Calculated properties

crystal & space group & case & functional & remark & result \\
\hline
CsVS₂O₈ & P3̄ & neutral vanadium on the sulfur site, 36-site supercell & DFT-PBEsol & - & M_tot per cell 5 Bohr magnetons; maximum spin magnetic moment on a single atom 1.202 Bohr magnetons \\
VB2F8 & C2/m & O substituting for F (site 3 of 3), 3.12% O & HSE12s & doubtful & calculated width of the largest electronic gap close to E_F 3.356 eV \\